| Compound | System | Theory | Remark | ΔE_seg for the lowest-energy segregation site, bulk Cu interstitial reference (negative = attractive) [eV] |
|---|---|---|---|---|
| N at the Cu(111)/Ta-terminated rock-salt TaN(111) coincidence interface | one solute per 0.72 nm² of interface, lattice-matched at 13:9 surface cells with a 13.9° twist, mismatch strain of -2.3% and -2.3% taken up by TaN | RPBE | not checked against measurements; an idealized interface, with no sites tried inside the TaN; the partner has distorted | -2.67 |